{"formula": "ZrHfN2", "sg": "P4/mmm", "xc": "DFT-LDA", "remark": "doubtful: it includes the strain energy of another functional's geometry", "ΔHf [eV/atom]": -2.39}
{"formula": "rutile manganous fluoride", "case": "iron atom occupying a manganese lattice site (FeMn), 1-in-8 replacement", "xc": "r2SCAN meta-GGA", "lattice parameter a [Å]": 4.843, "c [Å]": 3.294, "average of the 6 shortest interatomic distances from the doping site [Å]": 2.083, "ΔV_atom/V_atom [%]": -0.986}
{"formula": "SnSSe", "sg": "R3m", "case": "neutral tin vacancy defect (VSn) (site 2 of 2), periodic cell with 24 atoms", "xc": "DFT-LDA", "remark": "doubtful: the moment doesn't fit the electron count, so bands are partly filled on this k-mesh", "total magnetic moment per cell [μ_B]": 2.233, "maximum spin magnetic moment on a single atom [μ_B]": 0.371}
{"formula": "Cu2RbCsO4", "sg": "Amm2", "case": "(010) facet, 5.1 Å thin film", "xc": "DFT (PBEsol)", "specific surface energy [J m-2]": 0.15}
{"formula": "MoV3O8", "sg": "Immm", "xc": "DFT (PBEsol)", "lattice parameter a [Å]": 5.645, "unit-cell edge length b [Å]": 6.481, "c [Å]": 6.559, "mass per unit volume [g cm⁻³]": 5.214, "mean NN distance [Å]": 1.921, "V–neighbour distance averaged over the 6 closest atoms [Å]": 1.930}
{"formula": "CoPdO2 delafossite", "xc": "PW91", "density of electronic states g(E) within roughly 0.4 eV on either side of the Fermi level [states/eV per atom]": 0.289}
{"formula": "Ni3Fe4", "sg": "C2/m", "case": "(110) facet, 3.9 Å thin film", "xc": "DFT (PBE)", "density of electronic states g(E) within roughly 0.2 eV on either side of the Fermi level [states/eV per atom]": 1.079, "spin polarization near the Fermi level [%]": -65.94, "maximum spin magnetic moment on a single atom [μ_B]": 2.839}
{"formula": "SiGe7", "sg": "P-43m", "xc": "GFN1-xTB (tight binding)", "bulk modulus B0 [GPa]": 69}
{"formula": "Nb2CAs MAX phase", "sg": "P63/mmc", "case": "neutral interstitial hydrogen atom (H(i)), periodic cell with 32 atoms", "xc": "AM05", "density of electronic states g(E) within roughly 0.4 eV on either side of the Fermi level [states/eV per atom]": 0.355}
{"formula": "CdSnSi2O6", "sg": "C2/c", "xc": "r2SCAN meta-GGA", "volume [Å³/atom]": 12.9}
{"formula": "SiGeO4", "sg": "Cmmm", "case": "(010) facet, 15.5 Å thin film", "xc": "revPBE", "calculated band gap Eg [eV]": 2.11}
{"formula": "GaP", "sg": "R-3m", "case": "neutral P interstitial, 28-atom cell", "xc": "DFT (PBE)", "remark": "doubtful", "total magnetic moment per cell [μ_B]": 0.344, "maximum spin magnetic moment on a single atom [μ_B]": 0.052}
{"formula": "Sc2Y2Si3", "sg": "P-6m2", "case": "(11-20) facet, 11.8 Å thin film", "xc": "DFT (PBE)", "remark": "doubtful: it includes the strain energy of another functional's geometry", "specific surface energy [J m-2]": 1.07}
{"formula": "Bi3Se4", "sg": "R-3m", "case": "atomically thin sheet, 2L", "xc": "PBE+D3(BJ)", "WF [eV]": 4.57}
{"formula": "VTiO4", "sg": "Cmmm", "xc": "DFT (PBE)", "density of electronic states g(E) within roughly 0.2 eV on either side of the Fermi level [states/eV per atom]": 0.484, "spin polarization near the Fermi level [%]": 99.64, "maximum spin magnetic moment on a single atom [μ_B]": 0.771}
{"formula": "indium(II) telluride", "sg": "R3m", "case": "atomically thin sheet, 3L", "xc": "r2SCAN+D3(BJ)", "remark": "doubtful", "electron affinity (EA) [eV]": 4.09}
{"formula": "VSiC2", "sg": "R3m", "case": "(11-20) facet, 6.2 Å thin film", "xc": "PET-OMat-S (machine-learned potential)", "specific surface energy [J m-2]": 2.09}
{"formula": "Ta3Al3N8", "sg": "R-3m", "xc": "DFT (PBE)", "lattice parameter a [Å]": 6.024, "c [Å]": 14.77}
{"formula": "Ti5ZrHf2N4", "sg": "Amm2", "xc": "PET-OMat-S (machine-learned potential)", "shear modulus (VRH average) [GPa]": 111.7, "Hill Young's modulus EH [GPa]": 280.0, "highest phonon frequency at q = 0 for the cell used in the calculation [cm^-1]": 584.8, "enthalpy of mixing ΔH_mix from the Amm2 end members Zr3Ti5N4 and Hf3Ti5N4 [meV atom⁻¹]": 0.174}
{"formula": "full-Heusler AlFe2Ta", "xc": "r2SCANh", "calculated widest band gap in the vicinity of the Fermi level [eV]": 1.707, "calculated occupied-unoccupied gap [eV]": 1.707}
{"formula": "chalcopyrite AISe", "xc": "LAK", "calculated widest band gap in the vicinity of the Fermi level [eV]": 0.742, "calculated occupied-unoccupied gap [eV]": 0.742, "lab value": "band gap = 1.24 eV (chalcopyrite, direct)"}
{"formula": "SnGeSi3", "sg": "R3m", "case": "neutral germanium vacancy defect (VGe) (site 1 of 2), 30-atom host supercell, chemical potentials taken from the elemental phases", "xc": "DFT (PBEsol)", "formation energy E_f [eV]": 3.35}
{"formula": "Zr2CN", "sg": "P4/nmm", "case": "(100) facet, 9.8 Å thin film", "xc": "DFT-LDA", "density of electronic states g(E) within roughly 0.2 eV on either side of the Fermi level [states/eV per atom]": 0.395}
{"formula": "SiGe", "sg": "P63mc", "case": "(10-10) surface, 6.8 Å film, hydrogen-capped", "xc": "DFT (PBE)", "remark": "doubtful: it includes the strain energy of another functional's geometry", "E_surf with the bulk solid and H2 molecules as reference states [J m-2]": 0.210}